Computed values

## N at the Σ3(111)[1-10] coherent twin boundary in fcc Rh, solute coverage 1.33 atoms/nm²
RPBE results
remark: the same calculation in r2SCAN missed its lab check; the solute's site lies off the boundary plane
segregation energy at the most favorable segregation site, referenced to the lowest-energy bulk Rh site (negative means segregation is favorable): 0.00 eV

## the gas-phase ion-pair formation e⁻ + TeF5 → TeF4⁺ + F⁻ + e⁻
r²SCAN-D4//ωB97X-D3(BJ) results
remark: not checked against measurements
E<sub>th</sub> (thermochemical, 0 K): 10.63 eV

## gaseous Mo(MeCp)(CO)2, name: dicarbonyl(methylcyclopentadienyl)molybdenum
ωB97M-V//ωB97X-D3(BJ) results
spin degeneracy of the electronic ground state: 2

## gaseous ScCl2(OEt), name: dichloro(ethoxo)scandium
ωB97M-V//ωB97X-D3(BJ) results
weight of Sc-centered 3d orbitals in the relaxed anion's excess-electron orbital: 56 %
weight of Sc-centered 4s orbitals in the relaxed anion's excess-electron orbital: 30 %
portion of the geometry-optimised anion's extra-electron orbital falling outside the shells occupied in the free atoms: 15 %
root-mean-square radius of the excess electron's orbital at the optimized anion geometry: 1.7 Å

## Sn_5 on α-cristobalite SiO<sub>2</sub>(101) with 4.9 F/nm², putative global minimum, unreacted with the surface
PBEsol results
remark: the same calculation in r2SCAN+rVV10 missed its lab check
average adatom–adatom binding energy per atom of the cluster, isolated-adatom reference (positive = attractive): 2.57 eV
reaction energy for cluster(N) → cluster(N−1) + isolated adatom, all adsorbed: 3.37 eV
energy required to break up into separate 3- and 2-atom clusters on the surface: 4.47 eV

## aqueous [Ge(H3SiO4)(OH)3], tetrahedral, singlet, ligand bound by 1 O, protonated at O ×3; ligand, in any protonation state: silicate
B3LYP-D4/C-PCM with no outer waters results
r(O–H) for the most positive H: 0.969 Å
vibrational zero-point energy: 229.6 kJ/mol
number of atoms directly bonded to the germanium atom: 4

## nitrogen incorporated in place of oxygen in an amorphous oxide of In, Ga and Zn in the atomic ratio 1:1:2, on O site, pre-defect bond distances 1.97 Å to Zn and 2.12/2.17/2.30 Å to In
r²SCAN results
remark: a learned potential made the glass; not checked against measurements, and a related check on crystals missed; one site in one model
charge-state transition level (+1/−1) referenced to the VBM: 0.59 eV

## antipolar Pbca-Hf<sub>0.5</sub>Zr<sub>0.5</sub>O<sub>2</sub> with 6.25% of the host cations replaced by gallium and 1.56% of the oxygen sites left vacant to compensate, zero pressure, one Hf<sub>15</sub>Zr<sub>15</sub>Ga<sub>2</sub>O<sub>63</sub> SQS
r²SCAN+rVV10 results
remark: not checked against measurements
energy above the polar orthorhombic phase (Pca2_1): -3.3 meV per formula unit

## nitrogen incorporated in place of oxygen in an amorphous oxide of In, Ga and Zn in the atomic ratio 2:2:1
DD-PBE0 results
remark: a learned potential made the glass; not checked against measurements, and a related check on crystals missed; a single hole may be bound too weakly
standard deviation over sites of the effective correlation energy U: 0.63 eV

## SrAl<sub>2</sub>Si<sub>2</sub> (space group P-3m1, trigonal), relaxed using the r2SCAN functional
r²SCAN results
specific Sharvin conductance, (0001) plane: 0.0328 ×10¹⁵ S/m²
specific Sharvin conductance, (10-10) plane: 0.0602 ×10¹⁵ S/m²
specific Sharvin conductance, (11-20) plane: 0.0609 ×10¹⁵ S/m²
specific Sharvin conductance, (10-11) plane: 0.0565 ×10¹⁵ S/m²

## hydroxyl-covered monoclinic HfO<sub>2</sub>(-111) with OH densities of 2.3 nm⁻² (terminal) and 2.3 nm⁻² (bridging), surface Hf atom (bonded to 7 O; 1.8 Å below the adsorbate-free surface's top heavy atom) beside reacted CF3COOH (split into C2F3O2 (on Hf) and H (on O)), areal coverage of 0.76 per square nanometer
PBEsol ΔSCF on r²SCAN+rVV10 geometries results
remark: its lab check passed, but had no case like this; other products may be lower; less sure for a transition metal in a compound
E<sub>B</sub>(Hf 4f7/2) − E<sub>B</sub>(substrate Hf 4f7/2): 0.16 eV

## non-crystalline In–Ga–Zn oxide with [In]:[Ga]:[Zn] = 2:1:1, O atom (neighbours Zn at 2.00 Å (which has 4 O), Zn at 2.04 Å (4 O), In at 2.07 Å (4 O), In at 2.43 Å (5 O); 3.27 Å from the defect) at an O vacancy (charge +1; the missing O was bonded to 2 In and 2 Zn; nearest metals In at 2.1 Å, Zn at 2.2 Å, In at 2.3 Å, Zn at 2.5 Å and Zn at 3.5 Å)
r²SCAN results
remark: not checked against measurements; a learned potential made the glass; it may ionize in a larger cell; this form is never the stable one in HSE06
¹⁷O isotropic hfcc: -45.0 MHz
principal ¹⁷O hyperfine coupling constant of smallest magnitude: -33.2 MHz
¹⁷O hyperfine coupling A<sub>yy</sub> (intermediate-magnitude principal value): -33.4 MHz
principal value of A(¹⁷O) with the largest magnitude: -68.5 MHz

## c-elemental silicon, complex formed by a H interstitial defect and a substitutional S dopant, net spin moment: 0 μB for charge +1, 1 μB for charge 0
HISS results
remark: depends on the cell's size; such barriers missed their lab check, and real ones can be far lower
activation barrier for capture of an electron at charge +1, Marcus model: 0.00 eV

## gaseous NbH3, name: niobium trihydride
ωB97M-V//ωB97X-D3(BJ) results
remark: not checked against measurements; a structure keeps a stray imaginary mode
ionization energy without geometry relaxation: 8.31 eV
IE_ad: 8.01 eV
EA_vert: 1.14 eV
EA_ad: 1.32 eV

## ZB Al<sub>0.83</sub>Sc<sub>0.17</sub>N containing 12.5% indium (cation basis), zero pressure, one Al<sub>34</sub>Sc<sub>8</sub>In<sub>6</sub>N<sub>48</sub> SQS
r²SCAN+rVV10 results
remark: not checked against measurements
cell length a: 4.522 Å

## ZrCp(NMe2)3 adsorbed on bare W(110), adsorbed as the whole molecule, 0.88 per square nanometre
vdW-DF2 results
remark: the same calculation in r2SCAN+rVV10 missed its lab check
electronic adsorption energy ΔE<sub>ads</sub>, exothermic negative: -1.55 eV

## fluorinated β-Ga2O3(010), with 2.9 terminal F and 8.7 bridging F per nm², etch step HBr(g) → Br (on 1 Ga) + H (on 1 O) (HBr splitting its H-Br bond, starting over Ga and O), periodic slab with a lateral area of 1.37 nm²
HSE06-D3(BJ)//r²SCAN+rVV10 results
remark: the surface is metastable, as it has a lower form
calculated band gap of the thin slab before the reaction step, including surface states: 4.51 eV
highest occupied level of the slab relative to the vacuum level before reaction: -9.85 eV
slab LUMO energy vs. vacuum before the reaction step: -5.34 eV
calculated energy gap E<sub>g</sub> of the thin slab with its surface states at the transition state: 3.77 eV
calculated E<sub>g</sub> of the thin slab with adsorbed products, surface states included: 3.02 eV

## ordered Ge<sub>0.25</sub>Si<sub>0.75</sub> (space group P-4m2, tetragonal), C substitutional on Si, chemically ordered alloy, 1c position with a first shell of 4 Si at a mean radius of 2.36 Å, growth most favourable to this defect, μ − μ<sub>element</sub> = -0.59 eV for C and 0 eV for Si
r²SCAN with HSE06 band edges results
remark: the defect may not keep this charge in a larger cell; not checked against measurements
formation energy E<sub>f</sub> of the defect with charge -1 for a Fermi level at the top of the valence band: 3.70 eV

## La in place of Hf paired with a vacancy of O at the 180° domain wall on (010) in polar orthorhombic (Pca21) HfO2, with the tetragonal pattern kept and the polar layers in register, charge +1, defect at (0, 0, 0) and (-0.25, -0.25, 0.25) of the non-polar parent's cell, 3-fold O site, one defect per 53 Å² of wall, wall moving with oxygen staying in its cation tetrahedron
HSE06 on r²SCAN+rVV10 geometries results
remark: not checked against measurements
barrier to domain-wall motion in the defect-free reference, same wall area: 0.254 eV

## Mg/Ti co-substituted AlN in the layered hexagonal phase, kept flat, with cation-site fractions of 12.5% and 12.5%, respectively, zero pressure, one Al<sub>36</sub>Mg<sub>6</sub>Ti<sub>6</sub>N<sub>48</sub> SQS
r²SCAN+rVV10 results
remark: not checked against measurements
cell length a: 3.345 Å
c: 4.178 Å

## Co-for-Al substitution at the (112)[1-10] symmetric tilt grain boundary in the θ phase CuAl<sub>2</sub>, solute concentration at the boundary of 1 atom/0.83 nm²
r²SCAN results
remark: not checked against measurements; a lower, rearranged form isn't counted
energy change on moving the solute from a substitutional site in bulk CuAl<sub>2</sub> to the most stable segregation site: -1.07 eV

## Mo<sub>3</sub>Si(110)-Si surface carrying an atomic F adlayer, simulation cell of 1.35 nm² in the surface plane
rev-vdW-DF2 results
remark: not checked against measurements; the surface itself rearranges; at best metastable in rev-vdW-DF2; may be far too high, as forms that rebuild the surface were set aside
mean formation energy per adsorbate at 20.0 per nm², against F<sub>2</sub>(g): -3.47 eV

## ruthenium monoaluminide (space group Pm-3m, cubic), Hf substitutional on Al
PBEsol + defect scattering theory results
remark: not checked against measurements
specific residual resistivity (dilute limit): 3.65 μΩ cm per at.%

## the reaction CCCC* → CCC* + C* on Mo(110)
optB88-vdW//rev-vdW-DF2 results
remark: the same calculation in rev-vdW-DF2 missed its lab check
E<sub>a</sub> from the adsorbed reactant: 1.41 eV